r²SCAN gives antiperovskite Tb$_{3}$TlC a ρ of 9.62 g/cm³, an energy above the convex hull of competing phases of -136 meV per atom and a DOS at the Fermi level of 0.07 per eV per atom.